First-principles data

With DFT (r2SCAN), we obtain for SnZnTb (101̄4) (space group P6₃/mmc, #194) (top layer Zn, then Sn) a displacement of surface zinc atoms away from the middle of the slab of -0.54 Å.
Calculations on Co₂NbZr (001) (space group P2₁/m, #11) (top layer Zr, then Co) with DFT (r2SCAN) yield a displacement of surface zirconium atoms away from the middle of the slab of -0.20 Å.
Calculations on orthorhombic-I HfO₂ (121) (top layer O, then 4 O) with DFT (r2SCAN) yield a displacement of surface oxygen atoms away from the middle of the slab of -0.08 Å.
Calculations on MoZrSi (001) (space group Pnma, #62) (top layer Zr, then Si) with DFT (r2SCAN) yield a displacement of surface zirconium atoms away from the middle of the slab of -0.13 Å.